DFT results

| Formula | Space group | Theory | Remark | Area-averaged γ of the equilibrium crystal shape (ECS) [J/m²] | Percentage of total facet area from the dominant form in the equilibrium morphology [%] | Equilibrium crystal shape (ECS) flatness | Particle elongation (Gibbs–Wulff construction) | Sphericity of the Wulff shape | Energy of formation of a 5 nm nanocrystal [eV per atom] |
|---|---|---|---|---|---|---|---|---|---|
| CsHf6N8 | P-3m1, #164 | r2SCAN+rVV10 | - | 0.78 | 69 | 4.54 | 1 | 0.64 | -1.643 |
| Hf5Sn2B8 | P-6m2, #187 | PBEsol | - | 1.47 | 64 | 3.44 | 1 | 0.72 | -0.718 |
| CsSc17Hf5Se24S12 | P2/m, #10 | r2SCAN+rVV10 | - | 0.25 | 74 | 5.31 | 1.12 | 0.57 | -1.833 |
| copper monotelluride | P6_3mc, #186 | r2SCAN+rVV10 | with most of the surface rearranged | 0.37 | 55 | 1.12 | 1 | 0.95 | 0.053 |